Computed values

An O atom (neighbours Ga at 1.80 Å (which has 4 O), Ga at 1.92 Å (5 O), In at 2.05 Å (6 O); 3.41 Å from the defect) at an O vacancy (charge +2; the missing O was bonded to 2 Ga and 1 Zn; nearest metals Ga at 2.3 Å, Zn at 2.6 Å, Ga at 3.0 Å, Ga at 3.4 Å and Zn at 3.4 Å) in amorphous InGaZnO4 (spectrum broadened by 1 eV, photon energies calibrated using the experimental ZnO peak) was studied in r²SCAN with half a core hole (remark: not checked against measurements; a learned potential made the glass), where its maximum cross-section σ_max of the 1st of 2 O K-edge absorption peaks equals 0.96 Mb and its absolute height of the 2nd of 2 peaks in the oxygen K-edge absorption spectrum equals 1.29 Mb.

Within r²SCAN with half a core hole, an O atom (neighbours Ga at 1.86 Å (which has 4 O), In at 2.05 Å (5 O), In at 2.28 Å (6 O), In at 2.57 Å (6 O); 2.08 Å from the defect) at an O vacancy (charge +2; the missing O was bonded to 2 In and 1 Ga; nearest metals In at 2.0 Å, In at 2.2 Å, Ga at 2.3 Å, In at 3.6 Å and Zn at 3.8 Å) in amorphous In-Ga-Zn oxide (In:Ga:Zn = 10:1:1) (1 eV broadening, energy scale calibrated to ZnO's measured peak) (remark: not checked against measurements; a learned potential made the glass; includes a lasting rearrangement of the glass) is found to have a maximum cross-section σ_max of the 1st of 3 O K-edge absorption peaks of 1.06 Mb, an absolute height of the 2nd of 3 peaks in the oxygen K-edge absorption spectrum of 0.85 Mb and an oxygen K-edge X-ray absorption cross section at peak 3 of 3 of 0.44 Mb.

Within r²SCAN with half a core hole, an O atom (of a hydroxyl; neighbours Zn at 1.92 Å (which has 4 O), Zn at 1.99 Å (5 O); H at 0.964 Å; 0.96 Å from the defect) at interstitial H (charge +1; as a hydroxyl; nearest metals Zn at 2.4 Å, Zn at 2.5 Å, Zn at 2.7 Å, Ga at 3.1 Å and Ga at 3.1 Å) in amorphous oxide with a metal composition of In:Ga:Zn = 1:2:1 (spectrum broadened by 1 eV, photon energies calibrated using the experimental ZnO peak) (remark: not checked against measurements; a learned potential made the glass) is found to have a X-ray absorption cross section at the single peak of the oxygen K edge of 1.14 Mb.

An O atom (neighbours Ga at 1.91 Å (which has 4 O), Ga at 1.95 Å (5 O), Zn at 2.20 Å (5 O), In at 2.33 Å (6 O)) in amorphous oxide with a metal composition of In:Ga:Zn = 1:3:2 (quenched structure 1, no defects, broadening of 1 eV, energy axis shifted so the ZnO peak matches experiment) was studied in LAK with a full core hole on r²SCAN geometries (remark: not checked against measurements; a learned potential made the glass), where its maximum cross-section σ_max of the 1st of 4 O K-edge absorption peaks equals 1.08 Mb, its absolute height of the 2nd of 4 peaks in the oxygen K-edge absorption spectrum equals 1.13 Mb, its oxygen K-edge X-ray absorption cross section at peak 3 of 4 equals 0.60 Mb and its O K-edge NEXAFS peak height (absolute cross section, 4th of 4 peaks) equals 0.31 Mb.

Within r²SCAN with a full core hole, an O atom (neighbours Zn at 1.98 Å (which has 4 O), In at 2.05 Å (5 O), In at 2.16 Å (6 O)) in amorphous In-Zn oxide (In:Zn = 1:1) (defect-free, quenched sample 2, 1 eV broadening, energy scale calibrated to ZnO's measured peak) (remark: not checked against measurements; a learned potential made the glass) is found to have a maximum cross-section σ_max of the 1st of 3 O K-edge absorption peaks of 0.95 Mb, an absolute height of the 2nd of 3 peaks in the oxygen K-edge absorption spectrum of 0.94 Mb and an oxygen K-edge X-ray absorption cross section at peak 3 of 3 of 0.36 Mb.

An O atom (neighbours Ga at 2.01 Å (which has 6 O), In at 2.17 Å (6 O), Zn at 2.22 Å (5 O), In at 2.26 Å (5 O)) in amorphous oxide with a metal composition of In:Ga:Zn = 2:1:2 (quenched structure 4, no defects, broadening of 1 eV, energy axis shifted so the ZnO peak matches experiment) was studied in r²SCAN with a full core hole (remark: not checked against measurements; a learned potential made the glass), where its maximum cross-section σ_max of the 1st of 3 O K-edge absorption peaks equals 1.03 Mb, its absolute height of the 2nd of 3 peaks in the oxygen K-edge absorption spectrum equals 0.85 Mb and its oxygen K-edge X-ray absorption cross section at peak 3 of 3 equals 0.35 Mb.

Within r²SCAN with a full core hole, an O atom (neighbours Ga at 1.83 Å (which has 4 O), Zn at 1.96 Å (4 O), In at 2.04 Å (5 O)) in amorphous oxide with a metal composition of In:Ga:Zn = 5:1:6 (quenched structure 1, no defects, broadening of 1 eV, energy axis shifted so the ZnO peak matches experiment) (remark: not checked against measurements; a learned potential made the glass) is found to have a maximum cross-section σ_max of the 1st of 2 O K-edge absorption peaks of 0.68 Mb and an absolute height of the 2nd of 2 peaks in the oxygen K-edge absorption spectrum of 1.33 Mb.

An O atom (neighbours Ga at 1.88 Å (which has 4 O), Ga at 1.94 Å (5 O), In at 2.12 Å (5 O); 2.93 Å from the defect) at an O vacancy (charge 0; the missing O was bonded to 3 In and 1 Ga; nearest metals Ga at 1.6 Å, In at 1.9 Å, In at 2.4 Å, In at 2.5 Å and In at 3.7 Å) in amorphous In-Ga oxide (In:Ga = 3:1) (1 eV broadening, energy scale calibrated to ZnO's measured peak) was studied in LAK with a full core hole on r²SCAN geometries (remark: not checked against measurements; a learned potential made the glass), where its maximum cross-section σ_max of the 1st of 5 O K-edge absorption peaks equals 0.80 Mb, its absolute height of the 2nd of 5 peaks in the oxygen K-edge absorption spectrum equals 0.74 Mb, its oxygen K-edge X-ray absorption cross section at peak 3 of 5 equals 0.67 Mb, its O K-edge NEXAFS peak height (absolute cross section, 4th of 5 peaks) equals 0.60 Mb and its O K-edge NEXAFS peak height (absolute cross section, 5th of 5 peaks) equals 0.65 Mb.